Simulation summary

Formula	System	Method	Remark	ΔBE(Si 2p3/2) vs. gas-phase SiCl<sub>4</sub> (reference Si bonded to 4 Cl) [eV]	Si 2p3/2 BE shift due to final-state effects, referenced to Si with 4 bonded Cl neighbors in SiCl<sub>4</sub> vapor [eV]
clean Cu<sub>2</sub>O(111)	Si atom (in Cl3Si; bonded to 3 Cl, and to O of the surface) of reacted SiCl4 (split into Cl3Si (on Cu and O) and Cl (on Cu)), θ = 0.81 nm⁻²	r²SCAN ΔSCF on r²SCAN+rVV10 geometries	not checked against measurements; another termination may be more stable; the surface is metastable, as it has a lower form; includes a rearrangement of the slab; other products may be lower; less sure, as electrons probably drifted into a level that the hole pulls down	-1.56	-1.80